First-principles data

1. Ga2SnO4 (space group #40): hybrid DFT (HSE06) calculated electronic band gap 4.17 eV
2. Na8Al6Si6O25 (space group #195): DFT (r2SCAN) calculated electronic band gap 1.71 eV
3. YCuThTe4 (space group #10): r2SCAN+D4 calculated electronic band gap 1.15 eV
4. Cu23ZnAs7PoS32 (space group #8): r2SCANh calculated electronic band gap 0.67 eV
5. Ti8Ge15OsO48 (space group #1): hybrid DFT (HSE06) calculated electronic band gap 2.19 eV
6. SiAs2O5 (space group #4): HSEsol calculated electronic band gap 5.35 eV
7. K24Mg3AlI32 (space group #225): hybrid DFT (HSE06) calculated electronic band gap 1.44 eV
8. CsCuS4 (space group P212121): hybrid DFT (HSE06) calculated electronic band gap 2.86 eV
9. MgBe2Te3 (space group #36): QSGW calculated electronic band gap 4.12 eV
10. Cs2S3O10 (space group #15): hybrid DFT (HSE06) calculated electronic band gap 7.20 eV
11. AlSi3AsSe6 (space group #160): hybrid DFT (HSE06) calculated electronic band gap 1.35 eV
12. TlAl7Cr8Sb8O48 (space group #35): r2SCAN+U calculated electronic band gap 0.49 eV
13. La22EuThCu24Bi32 (space group I-4): hybrid DFT (HSE06) calculated electronic band gap 0.59 eV
14. CaPbSb2O7 (space group Imma): hybrid DFT (HSE06) calculated electronic band gap 0.00 eV
15. Pt8PTe7 (space group R3m): DFT (r2SCAN) calculated electronic band gap 0.00 eV
16. NaNbO2 (space group #187): DFT (r2SCAN) calculated electronic band gap 1.60 eV
17. Mn4VS5 (space group #87): r2SCAN+rVV10 calculated electronic band gap 1.39 eV
18. SrCrF4 (space group #140): hybrid DFT (HSE06) calculated electronic band gap 4.33 eV
19. LuNi4Sn (space group #216): DFT (r2SCAN) calculated electronic band gap 0.00 eV
20. Mg3NiO4 (space group #59): r2SCAN+U calculated electronic band gap 2.94 eV
21. AgInOF2 (space group #62): hybrid DFT (HSE06) calculated electronic band gap 1.80 eV
22. NaSrTeF (space group P4/nmm): hybrid DFT (HSE06) calculated electronic band gap 3.23 eV
23. MgBe3S4 (space group #31): DD-RSH-CAM calculated electronic band gap 5.68 eV
24. Ag2MgSiSe4 (space group #121): hybrid DFT (HSE06) calculated electronic band gap 1.83 eV
25. Ac2MgSiN4 (space group #11): hybrid DFT (HSE06) calculated electronic band gap 2.17 eV
26. Nb2Ge (space group #140): DFT (r2SCAN) calculated electronic band gap 0.00 eV; vs observed: Nb2Ge (phase not stated): band gap 0 eV (a metal, no gap)
27. ZrZn3Al2 (space group #123): DFT (LDA) calculated electronic band gap 0.00 eV
28. omeiite (OsAs2) (space group Pnnm): an optimally tuned hybrid with spin-orbit coupling calculated electronic band gap 0.91 eV; vs observed: optical gap 0.9 eV (298 K, approximate, diffuse reflectance)
29. LiLaAg15Ga8Al7Se32 (space group #1): HSEsol calculated electronic band gap 1.76 eV
30. AlHf7Ge15O44(AsO4) (space group #1): hybrid DFT (HSE06) calculated electronic band gap 5.34 eV
31. NaCdAlS3 (space group #9): hybrid DFT (HSE06) calculated electronic band gap 3.81 eV
32. Na3Li3Sb2 (space group #156): HSE06 with spin-orbit coupling calculated electronic band gap 1.24 eV